{"compound": "CaTiTeO6", "space_group": "P312", "method": "r2SCAN", "B0 [GPa]": 111}
{"compound": "BSe", "space_group": "P-3m1", "method": "HSE06+D3", "magnetization M [μB per atom]": 0.0}